Task: estimate the PBEsol on HSE06 geometries result for a Zn–Zn defect pair (Zn_Al–Zn_Al) in aluminium nitride (charge 0, spin 1, about Cs symmetry, nucleus: N with 2 Al at 1.86 to 1.87 Å and 2 Zn at 1.98 to 2.20 Å, with the most spin) (remark: not a gapped ground state in this method; sensitive to the k-mesh).
Answer: ¹⁴N isotropic hyperfine coupling constant 6.33 MHz, dipolar hyperfine coupling T of ¹⁴N (A∥ = A_iso + 2T) 7.24 MHz, ¹⁴N nuclear quadrupole coupling constant 2.64 MHz and spin-up minus spin-down electron count in the atom's Voronoi cell 0.507 electrons